Task: estimate the r²SCAN result for Y on Be's site in wurtzite BeO (space group P63mc) (remark: may be far off, from a poor partition).
Answer: Bader charge of the Y atom (defect charge +1) 2.13 e, Bader charge of the Y atom (defect charge 0) 1.61 e, Bader charge of the Y atom (defect charge -1) 1.74 e, Bader charge of the Y atom (defect charge -2) 1.35 e and Bader charge of the Y atom (defect charge -3) 1.44 e

Q: What does scalar-relativistic r2SCAN give for a single gas-phase pair of neutral Mo and In atoms (lowest-energy electronic solution found, classical scattering integral over the repulsive part of the pair potential, energy as ECM) (remark: not checked against measurements)?
A: The momentum-transfer cross section (at 100 eV) is 5.27 Å², the momentum-transfer cross section (at 300 eV) is 3.28 Å², the momentum-transfer cross section (at 1000 eV) is 1.85 Å² and the momentum-transfer cross section (at 3000 eV) is 1.01 Å².

Task: estimate the DD-PBE0 on HSE06 geometries result for a Fᵢ-Hᵢ pair in monoclinic zirconia (space group P2₁/c, monoclinic) (charge -1, spin 1/2, about C1 symmetry, nucleus: Zr with 7 O at 2.06 to 2.28 Å, 3.34 Å from the atom with the most spin) (remark: not checked against measurements; this charge is never the stable one).
Answer: quadrupole coupling eQVzz/h of ⁹¹Zr -21.0 MHz

Q: What does r2SCAN+rVV10 give for single K atom on suspended h-BN monolayer with a tetravacancy centred on one N whose 6 edge atoms are each terminated by one H (remark: this method missed its lab check)?
A: The binding energy (at its deepest site, against the free atom, positive if bound) is 0.27 eV, the energy relative to the free atom (at the transition state for passing through) is 1.35 eV, the energy relative to bulk K (at its deepest site) is 0.65 eV, the energy relative to bulk K (at the transition state for passing through) is 2.27 eV, the energy relative to an adatom on the pristine sheet (at its deepest site) is -0.08 eV and the energy relative to an adatom on the pristine sheet (at the transition state for passing through) is 1.54 eV.